Simulation summary

At the r²SCAN+rVV10 level, SnSbF₅ (#57) shows an effective hole mass along the crystallographic c axis of 3.1 m_0, a hole effective mass along the b axis of 3.3 m_0 and a hole effective mass along a of 5.7 m_0.

At the r²SCAN+rVV10 level, ordered CsI₀.₂Br₀.₈ (#71) shows a hole effective mass along the b axis of 0.55 m_0 and a hole effective mass along a of 29 m_0.

At the r²SCAN level, NpTa₄O₁₂ (#139) shows an effective hole mass along the crystallographic c axis of 18 m_0.

According to r²SCAN+rVV10, K₂PbSnCl₆ (#146) has a mh (∥ ab) of 0.80 m_0 and an effective hole mass along the crystallographic c axis of 1.2 m_0.